We ran HSE06 + Boltzmann transport with a constant mean free path on Zr2CuSi4 (Cmcm, No. 63) (after r2SCAN structural relaxation, unit cell with c < a < b) (remark: not checked against measurements) and found that its orbital magnetoresistance with the field perpendicular to the current (three-axis average, field × mean free path = 100 T nm) is 3.1 %, its orbital magnetoresistance with the field perpendicular to the current (three-axis average, field × mean free path = 1000 T nm) is 80 %, its longitudinal orbital MR ratio [ρ(B) − ρ(0)]/ρ(0) at Bℓ = 100 T nm, three-axis mean is 1.3 % and its longitudinal orbital MR ratio [ρ(B) − ρ(0)]/ρ(0) at Bℓ = 1000 T nm, three-axis mean is 18 %.
We ran r2SCAN+rVV10//rev-vdW-DF2 on the decomposition of surface-bound CH2CH2OH to surface-bound CH2CHOH and hydrogen adatom on Rh(111) (remark: the same calculation in rev-vdW-DF2 missed its lab check; the slab's lower magnetic state isn't used) and found that its barrier height from the adsorbed reactant to the transition state is 0.52 eV.
We ran HISS on As on Si's site next to a vacancy of O in alpha-quartz SiO2 (P3221) (net spin 0 μB at charge +1 and 1 μB at charge 0, in a metastable form at charge 0) (remark: this method missed its lab check) and found that its transition level ε(0/+) measured from the VBM is 5.89 eV and its transition level ε(0/+) measured down from the CBM is 3.08 eV.
We ran rev-vdW-DF2 on pseudomorphic Ir on TiN(111), with a full layer of O in the places of the next N (remark: the same calculation in r2SCAN+rVV10 missed its lab check on wetting; an idealized termination) and found that its energy change per atom on transferring metal from its unstrained bulk to monolayer 1 (negative when it wets) is 2.74 eV, its per-atom energy of added monolayer 2 with the unstrained bulk metal as zero is 0.00 eV, its per-atom energy of added monolayer 3 with the unstrained bulk metal as zero is 0.25 eV, its energy per unit area to cover the bare substrate with one monolayer taken from the bulk metal is 5.68 J/m2 and its monolayer binding energy per adatom, relative to atoms in vacuum, for the first ML (> 0 if bound) is 4.97 eV.
We ran harmonic transition-state theory on r2SCAN+rVV10//rev-vdW-DF2 on the reaction Al(C2H5)(Cp)* → Al(C2H5)* + (Cp)* on Al/Rh-terminated RhAl(110) (remark: the same calculation in rev-vdW-DF2 missed its lab check on barriers) and found that its log10(k_1/s⁻¹), forward step, T = 200 °C is 9.7, its log10(k_1/s⁻¹), forward step, T = 300 °C is 10.4, its log10(k_1/s⁻¹), forward step, T = 400 °C is 10.9 and its log₁₀(k_−1/s⁻¹), reverse step, per site with θ = 1 for each reacting adsorbate, T = 300 °C is 10.2.
When B on C's site next to B on C's site in 4H-SiC (P63mc) (4H polytype, charge +1, spin 1/2, on the quasi-cubic site of C and the quasi-cubic site of C, about C1 symmetry, nucleus: Si with 3 C at 1.88 to 1.89 Å and 1 B at 1.95 Å, 3.46 Å from the atom with the most spin) is calculated with HSE06 (remark: probably depends on the cell's size), the Voronoi spin population of the atom is 0.013 electrons, the local s-channel spin population (PAW-sphere projection) is -0.001 electrons, the N_p↑ − N_p↓ in the atom's PAW sphere is 0.007 electrons and the d-orbital spin population in the atom's PAW sphere is 0.006 electrons.
We ran harmonic transition-state theory on rev-vdW-DF2 on scission of surface-bound CCCCC into surface-bound CCCC and a carbon adatom on the Al/Ir termination of IrAl(110) (remark: this method missed its lab check on barriers) and found that its log10(k_1/s⁻¹), forward step, T = 200 °C is -8.7, its log10(k_1/s⁻¹), forward step, T = 300 °C is -5.0, its log10(k_1/s⁻¹), forward step, T = 400 °C is -2.3 and its log₁₀(k_−1/s⁻¹), reverse step, per site with θ = 1 for each reacting adsorbate, T = 300 °C is -1.0.
When SiH3Cl adsorbed on H-terminated Si(100)-(2×1), one H per surface dimer atom (lateral cell area: 1.18 nm²) is calculated with ωB97M-V//r2SCAN+rVV10 (remark: not checked against measurements), the energy of molecular adsorption, with negative values meaning bound is -0.34 eV.
We ran scalar-relativistic PBE0 on an isolated pair of neutral V and Y atoms (lowest electronic state found, spin-unrestricted) (remark: unlike r2SCAN's) and found that its N↑ − N↓ at 1.2 Å separation is 2, its N↑ − N↓ at 1.3 Å separation is 2, its N↑ − N↓ at 1.4 Å separation is 2, its N↑ − N↓ at 1.5 Å separation is 2 and its N↑ − N↓ at 1.6 Å separation is 2.
We ran HSE06-D3(BJ)//r2SCAN+rVV10 on the etch step (*Ge)2GeCl2 + H(g) → (*Ge)GeHCl2 + *Ge• (H• breaking the Ge-Ge back bond; once the site has reacted with 1 Cl2) on Si0.5Ge0.5(100) (2×1) reconstruction with one Cl on each atom of the dimers (at a site where one Ge atom starts bonded to Cl at 2.14, Cl at 2.25, Ge at 2.43, Ge at 2.53 Å, 1.22 nm² cell) (remark: not checked against measurements; includes the strain of a crowded layer; one random arrangement of the alloy) and found that its energy of reaction, separated reactants to product is -2.14 eV.
When S on N's site in β-Si3N4 (P63/m) (in its lowest form at each charge) is calculated with DD-r2SCAN (remark: a doubtful state; not checked against measurements), the transition level ε(-/+) measured from the VBM is 4.54 eV, the pressure coefficient of the energy separation from the VBM up to the (+1/-1) level is -5 meV/GPa and the d[E_C − ε(+1/-1)]/dP is 19 meV/GPa.
We ran optB88-vdW//rev-vdW-DF2 on the reaction SiH2I2* → SiHI2* + H* on Si-terminated hexagonal MoSi2(10-11) (remark: not checked against measurements; the surface itself rearranges; an adsorbate has partly split) and found that its surface reaction energy ΔE, each adsorbate in its own cell is -1.01 eV.